Computed values

| Compound | Space group | System | Theory | Remark | Result |
|---|---|---|---|---|---|
| MgCdCu | P4/nmm | - | GGA-PBEsol | - | frequency of the lowest Γ-point optical mode (negative values denote imaginary frequencies) 65.78 cm^-1 |
| CsLiHgSe2 | I-4m2 | - | MS1 | - | formation energy per atom -0.98 eV atom⁻¹ |
| ordered Sn0.375Ge0.625 | Cm | - | r2SCAN meta-GGA | - | frequency of the lowest Γ-point optical mode (negative values denote imaginary frequencies) 42.25 cm^-1 |
| Hg2AsI2 | P-1 | - | r²SCAN+D3(BJ) | - | frequency of the lowest Γ-point optical mode (negative values denote imaginary frequencies) 26.63 cm^-1 |
| MoCuAl2 | P4/mmm | - | r2SCAN meta-GGA | - | mean atomic volume 13.9 A^3/atom |
| YbLu3Co8 | P-4m2 | - | optB88-vdW | 4f moments left out | net spin moment 0.51 Bohr magnetons per atom |
| wurtzite zinc monosulfide | - | biaxially strained by +2% in the (10-10) plane | GGA-PBEsol | - | E_strain 5.661 meV per atom; mean in-plane stress σ∥ (positive = tensile) 2.715 GPa |
| LaScGa2 | P4/mmm | - | r2SCAN meta-GGA | - | unit cell dimension a 3.550 Å; cell length c 7.123 Å; volumetric mass density 5.979 g/cm³; average nearest-neighbor distance ⟨dNN⟩ 2.996 Å; distance from lanthanum to the closest atom in its first coordination shell 3.275 Å; longest La–X distance (X = first-shell neighbor) 3.561 Å |
| ordered SrS0.2Se0.8 | I4/mmm | pressurized to 1 GPa | GGA-PBEsol | - | mean atomic volume 28.5 A^3/atom |
| GaSb3Se3Te3 | Pm | lattice fixed to that of InSb3Se3Te3 | DFT-LDA | - | computed Eg^dir 0.631 eV |
| MnFe3 | Pm-3m | - | GGA-PBEsol | doubtful | longitudinal sound velocity vl (polycrystalline) 7.775 km s⁻¹; aggregate shear-wave velocity VS 4.410 km s⁻¹; ΘD (elastic) 678.3 K |
| InB3P3As | P3m1 | - | HSE06 hybrid DFT | - | formation energy per atom -0.05 eV atom⁻¹ |
| ordered MoSn1.5Si0.5 | Fmm2 | - | HSE06 hybrid DFT | - | computed VBM–CBM gap 0.00 eV |
| ordered Sc0.25Ga0.5Al0.25N | Amm2 | +0.75% [100] uniaxial strain | rSCAN | - | computed VBM–CBM gap 2.86 eV |
| Bi2H2ClI3 | P3m1 | - | rVV10 | - | mean atomic volume 26.9 A^3/atom |
| Sc2TeSe3 | P1 | -1.5% biaxial strain in the (010) plane | r²SCANh | - | computed Eg^dir 1.220 eV |